DFT results

Task: estimate the GGA-PBEsol result for Ga3NPAs (Imm2, #44).
Answer: bulk modulus B 97 GPa